We ran r2SCAN meta-GGA on the (10-10) facet of hexagonal CaNd5Mg3 [#193] (remark: on the CaNdMg side of (10−10), O next to Ca and Nd, H to Ca, Mg and Nd, at a higher saddle than the lowest, with the bond at 1.23 Å) and found that its energy of the H2O dissociation transition state with the r2SCAN functional is -0.572 eV.